DFT results

DFT (LDA) predicts that L12 ZrPt3 (space group Pm-3m) (+1.5% biaxial strain in the (001) plane, other dimensions held) (remark: without LO-TO splitting) has a top zone-centre optical mode of 175 cm⁻¹.

DD-PBE0 predicts that Al$_2$B$_3$N$_5$ (space group I-4m2, #119) has a theoretical bandgap of 4.27 eV.

DFT-PBEsol predicts that ZnHf$_4$GeC$_2$ (space group P-6m2, #187) (remark: without LO-TO splitting) has a top zone-centre optical mode of 600 cm⁻¹.

rVV10 gives niobium disulphide (space group R-3m, #166) (-1% biaxial strain in the (0001) plane) a DOS near E$_F$ (about ±0.2 eV) of 0.621 states/eV per atom, a ⟨v$_F$⟩ of 4.208 10⁵ m/s, a strain-induced change in total energy of 2.087 meV atom⁻¹ and a ⟨σ$_∥$⟩ (tension positive) of -1.706 GPa.

DFT (LDA) gives SnTi$_3$H (space group Pm-3m, #221) a volume of 13.6 Å3/atom.

BEEF-vdW predicts that Ni$_4$Pt$_2$Mn$_2$Fe (space group Immm, #71) (remark: not the ground state) has a magnetic moment per atom of 1.22 Bohr magnetons per atom.

DFT-PBEsol gives cesium iodate (space group Pmn2$_1$, #31) (remark: doubtful) an energy at which optical absorption first reaches 10 per micrometre of 3.384 eV, a R at 589 nm of 14.25 % and an imaginary part of the refractive index at 193 nm of 0.606.

DFT (r2SCAN) predicts that ordered GeS$_{0.25}$Se$_{0.25}$Te$_{0.5}$ (space group R3m, #160) (-0.5% biaxial strain in the (0001) plane) has a strain-induced change in total energy of 0.366 meV atom⁻¹ and a ⟨σ$_∥$⟩ (tension positive) of -0.463 GPa.